Calculated properties

We ran DFT-r2SCAN on MgHf$_{2}$ZrIr$_{4}$ in R-3m and found that its magnetic polarization J is 0.12 T and its spin polarization P at the Fermi energy is -10 %. We ran DFT-r2SCAN on FeCrN$_{2}$ in I-42d and found that its magnetic polarization J is 0.54 T and its spin polarization P at the Fermi energy is -100 %. We ran DFT-r2SCAN on YScGa in P-62m and found that its magnetic polarization J is 0.19 T and its spin polarization P at the Fermi energy is 57 %. When Mn$_{6}$CoRh in P4/mmm is calculated with DFT-r2SCAN, the magnetic polarization J is 0.87 T and the spin polarization P at the Fermi energy is -60 %. We ran DFT-r2SCAN on Rb2SrZn3F12 in R-3m and found that its magnetic polarization J is 0.086 T and its spin polarization P at the Fermi energy is -100 %. When KCr$_{2}$TiO$_{8}$ in C2/m is calculated with r²SCAN+U, the magnetic polarization J is 0.063 T and the spin polarization P at the Fermi energy is 100 %. We ran DFT-r2SCAN on Ti2MnGa in P4/mmm and found that its magnetic polarization J is 0.28 T and its spin polarization P at the Fermi energy is -22 %. When YHf$_{3}$Fe$_{8}$ in R3m is calculated with DFT-r2SCAN, the magnetic polarization J is 0.94 T and the spin polarization P at the Fermi energy is 5 %. When EuBr$_{3}$·6H$_{2}$O in P2/c is calculated with r²SCAN+rVV10, the magnetic polarization J is 0.26 T. We ran r²SCAN+U on K$_{2}$USi$_{6}$O$_{15}$ in C2/c and found that its magnetic polarization J is 0.068 T. When CoPtO4 in P21/c is calculated with r²SCAN+U, the magnetic polarization J is 0.20 T and the spin polarization P at the Fermi energy is -98 %. We ran r²SCAN+U on Np$_{2}$O$_{2}$Cl$_{4}$F in C2/m and found that its magnetic polarization J is 0.28 T.